At the r2SCAN meta-GGA level, Mg3Nb6O11 (P-3m1) shows a field gradient Vzz (Nb) of -13.1 ×10²¹ V/m², a field gradient's asymmetry (Nb) of 0.18, a quadrupole coupling size (Nb) of 101 MHz and a highest NQR line (Nb) of 16.9 MHz.

At the r2SCAN meta-GGA level, La4Mg7Ge6 (C2/m) shows a magnetisation of 0.028 T and a spin polarisation at Fermi level of 26 %.

According to r2SCAN meta-GGA, YSc5Ni6 (Cmmm) has a mean Bader basin volume (Y) of 14.8 Å³, a mean Bader basin volume (Sc) of 11.0 Å³ and a mean Bader basin volume (Ni) of 20.7 Å³.

According to HSE06 hybrid DFT, Cu2ZnSnTe2Se2 (C2) has a calculated band gap of 0.60 eV.

At the r2SCAN meta-GGA level, Hf2ZnB2 (Cmmm) shows a bulk modulus of 172 GPa.

At the r2SCAN meta-GGA level, Gd5Y3O12 (I212121) shows an electrons per atom (filled shells, O 2p) of 4.9 and a band centre from the valence band top (filled shells, O 2p) of -1.52 eV.

At the r2SCAN meta-GGA level, CaPtInSn (Amm2) shows a states at the Fermi level per eV per atom of its element (Ca 3d) of 0.27, a states at the Fermi level per eV per atom of its element (Pt 5d) of 0.14, a states at the Fermi level per eV per atom of its element (In 5s) of 0.050, a states at the Fermi level per eV per atom of its element (In 5p) of 0.29, a states at the Fermi level per eV per atom of its element (Sn 5s) of 0.043 and a states at the Fermi level per eV per atom of its element (Sn 5p) of 0.27.

According to r2SCAN meta-GGA, Na2SbF6 (P4_2/mnm) has a sizes of spin moments (with spin-orbit coupling, Sb) of 0.17 μB.